DFT results

r2SCANh run on monoclinic Ba2Nb2O7 (C2/m) finished: calculated smallest direct gap = 5.598 eV
DFT-HSE06 run on Fr4Br3I (Cmmm) finished: calculated smallest direct gap = 4.596 eV
GW (G₀W₀@HSE06) run on A-type yttrium oxide, at 8 GPa finished: calculated band gap = 6.53 eV; vs measured: Y2O3 (Ia-3) at ambient pressure: band gap 5.6 eV (approximate)
SevenNet-0 (machine-learned potential) run on monoclinic La2YCuO6 (P2/m) finished: highest zone-centre vibration of the computed cell = 555.1 cm⁻¹
PET-OMat-S (machine-learned potential) run on cubic Fe2CoGe (F-43m) finished: bulk modulus = 199 GPa
DFT (LDA) run on tetragonal Ca3AlN3 (P4/mmm), +2% uniaxial strain along [001] finished: density of states within about 0.2 eV of the Fermi level = 0.271 states/eV per atom
QSGW run on rhombohedral perovskite potassium niobate finished: calculated smallest direct gap = 5.758 eV
DFT-r2SCAN run on orthorhombic Ta5W (Cmmm) finished: volume = 17.6 Å³ per atom